Simulation summary

HSE06 gives P on Si's site next to Ti on Hf's site in HfSiO4 (I41/amd) (charge 0, spin 1/2, about C2v symmetry, nucleus: O with 1 Si at 1.63 Å, 1 Ti at 2.10 Å and 1 Hf at 2.25 Å, 2.1 Å from the atom with the most spin, mean of 2 alike) a ¹⁷O A-tensor eigenvalue of smallest magnitude of 4.51 MHz, a principal component of A(¹⁷O) with the second-largest magnitude of 4.91 MHz, a ¹⁷O HFC principal value A_ii (greatest in magnitude) of 5.17 MHz and a core-polarization contribution to the ¹⁷O isotropic hyperfine coupling constant of -0.73 MHz.

HSE06 predicts that Ga incorporated on the Si sublattice paired with P incorporated on the Si sublattice (Ga_{Si}–P_{Si}) in α-quartz silicon(IV) oxide (charge +1, spin 1/2, about C1 symmetry, nucleus: O with 1 Si at 1.69 Å and 1 Ga at 1.92 Å, with the most spin) (remark: HSE06, which gave the structure, may spread the hole too far) has a ¹⁷O A-tensor eigenvalue of smallest magnitude of 73.3 MHz, a principal component of A(¹⁷O) with the second-largest magnitude of 74.5 MHz, a ¹⁷O HFC principal value A_ii (greatest in magnitude) of -298 MHz and a core-polarization contribution to the ¹⁷O isotropic hyperfine coupling constant of 104 MHz.

HSE06 predicts that Mg on Hf's site next to Ta on Hf's site in HfO2 (Pca21) (charge 0, spin 1/2, about C1 symmetry, nucleus: O with 3 Hf at 2.01 to 2.22 Å, 2.58 Å from the atom with the most spin) (remark: this charge is never the stable one; the electron may be partly the host's own) has a ¹⁷O A-tensor eigenvalue of smallest magnitude of -0.94 MHz, a principal component of A(¹⁷O) with the second-largest magnitude of -1.17 MHz, a ¹⁷O HFC principal value A_ii (greatest in magnitude) of -36.9 MHz and a core-polarization contribution to the ¹⁷O isotropic hyperfine coupling constant of 9.96 MHz.

HSE06 predicts that Nb incorporated on the Zr sublattice paired with Y incorporated on the Zr sublattice (Nb_{Zr}–Y_{Zr}) in monoclinic zirconium oxide (charge +1, spin 1/2, about C1 symmetry, nucleus: O with 3 Zr at 2.03 to 2.17 Å, 2.77 Å from the atom with the most spin) has a ¹⁷O A-tensor eigenvalue of smallest magnitude of 0.14 MHz, a principal component of A(¹⁷O) with the second-largest magnitude of -0.24 MHz, a ¹⁷O HFC principal value A_ii (greatest in magnitude) of -28.7 MHz and a core-polarization contribution to the ¹⁷O isotropic hyperfine coupling constant of 8.04 MHz.

HSE06 predicts that Cu incorporated on the Zn sublattice paired with Na incorporated on the Zn sublattice (Cu_{Zn}–Na_{Zn}) in B4 zinc monoxide (charge -1, spin 1/2, about Cs symmetry, nucleus: O with 1 Cu at 1.86 Å, 2 Zn at 1.92 Å and 1 Na at 2.22 Å, 1.86 Å from the atom with the most spin) has a ¹⁷O A-tensor eigenvalue of smallest magnitude of -12.5 MHz, a principal component of A(¹⁷O) with the second-largest magnitude of -12.7 MHz, a ¹⁷O HFC principal value A_ii (greatest in magnitude) of -66.4 MHz and a core-polarization contribution to the ¹⁷O isotropic hyperfine coupling constant of 14.4 MHz.

HSE06 predicts that La incorporated on the Al sublattice paired with a native O interstitial (La_{Al}–Oᵢ) in corundum (aluminium oxide) (charge +2, spin 1, about C1 symmetry, nucleus: O with 1 O at 1.32 Å, 2 Al at 1.88 to 2.11 Å and 1 La at 2.60 Å, 5.15 Å from the atom with the most spin) has a ¹⁷O A-tensor eigenvalue of smallest magnitude of 13.7 MHz, a principal component of A(¹⁷O) with the second-largest magnitude of 15.4 MHz, a ¹⁷O HFC principal value A_ii (greatest in magnitude) of -67.4 MHz and a core-polarization contribution to the ¹⁷O isotropic hyperfine coupling constant of 21.7 MHz.

HSE06 predicts that N incorporated on the O sublattice paired with N incorporated on the O sublattice (N_{O}–N_{O}) in α-quartz germanium oxide (P3₁21) (charge -1, spin 1/2, about C1 symmetry, nucleus: O with 2 Ge at 1.72 to 1.79 Å, 5.78 Å from the atom with the most spin) (remark: this charge is never the stable one) has a ¹⁷O A-tensor eigenvalue of smallest magnitude of -5.75 MHz, a principal component of A(¹⁷O) with the second-largest magnitude of -5.81 MHz, a ¹⁷O HFC principal value A_ii (greatest in magnitude) of -8.39 MHz and a core-polarization contribution to the ¹⁷O isotropic hyperfine coupling constant of 0.53 MHz.

HSE06 gives N on O's site next to a vacancy of O in cubic Y2O3 (Ia-3) (charge 0, spin 1/2, about C1 symmetry, nucleus: O with 4 Y at 2.18 to 2.35 Å, 6.21 Å from the atom with the most spin) a ¹⁷O A-tensor eigenvalue of smallest magnitude of -7.85 MHz, a principal component of A(¹⁷O) with the second-largest magnitude of -7.87 MHz, a ¹⁷O HFC principal value A_ii (greatest in magnitude) of -12.1 MHz and a core-polarization contribution to the ¹⁷O isotropic hyperfine coupling constant of 0.95 MHz.

HSE06 gives N incorporated on the O sublattice paired with Sr incorporated on the Hf sublattice (N_{O}–Sr_{Hf}) in hafnium zirconate (Pc) (polar orthorhombic phase, Hf and Zr in alternate (001) planes, charge +2, spin 1/2, on the O site with 2 Hf and 1 Zr at a mean 2.11 Å, about C1 symmetry, nucleus: O with 1 N at 1.35 Å, 2 Hf at 2.35 Å and 2 Zr at 2.48 to 2.51 Å, 1.35 Å from the atom with the most spin) a ¹⁷O A-tensor eigenvalue of smallest magnitude of 10.9 MHz, a principal component of A(¹⁷O) with the second-largest magnitude of 13.0 MHz, a ¹⁷O HFC principal value A_ii (greatest in magnitude) of -79.7 MHz and a core-polarization contribution to the ¹⁷O isotropic hyperfine coupling constant of 23.7 MHz.

HSE06 predicts that Mo incorporated on the Ti sublattice (Mo_{Ti}) in rutile titanium(IV) oxide (charge +1, spin 1/2, about Cs symmetry, nucleus: O with 1 Mo at 1.79 Å and 2 Ti at 2.15 Å, 1.79 Å from the atom with the most spin) (remark: its structure isn't quite that of the measured centre) has a ¹⁷O A-tensor eigenvalue of smallest magnitude of 0.74 MHz, a principal component of A(¹⁷O) with the second-largest magnitude of 4.94 MHz, a ¹⁷O HFC principal value A_ii (greatest in magnitude) of 10.2 MHz and a core-polarization contribution to the ¹⁷O isotropic hyperfine coupling constant of -5.23 MHz.

HSE06 predicts that N incorporated on the O sublattice paired with Zn incorporated on the Sn sublattice (N_{O}–Zn_{Sn}) in rutile tin(IV) oxide (P4₂/mnm) (charge -2, spin 1/2, about C2v symmetry, nucleus: O with 3 Sn at 2.02 to 2.10 Å, 2.7 Å from the atom with the most spin) has a ¹⁷O A-tensor eigenvalue of smallest magnitude of 6.04 MHz, a principal component of A(¹⁷O) with the second-largest magnitude of 9.08 MHz, a ¹⁷O HFC principal value A_ii (greatest in magnitude) of 10.1 MHz and a core-polarization contribution to the ¹⁷O isotropic hyperfine coupling constant of 0.12 MHz.

HSE06 gives Rh incorporated on the Mg sublattice (Rh_{Mg}) in B1 magnesium monoxide (charge 0, spin 1/2, about D4h symmetry, nucleus: O with 5 Mg at 2.09 to 2.13 Å and 1 Rh at 2.12 Å, 2.12 Å from the atom with the most spin, mean of 4 alike) a ¹⁷O A-tensor eigenvalue of smallest magnitude of -8.34 MHz, a principal component of A(¹⁷O) with the second-largest magnitude of -8.35 MHz, a ¹⁷O HFC principal value A_ii (greatest in magnitude) of -13.8 MHz and a core-polarization contribution to the ¹⁷O isotropic hyperfine coupling constant of 0.49 MHz.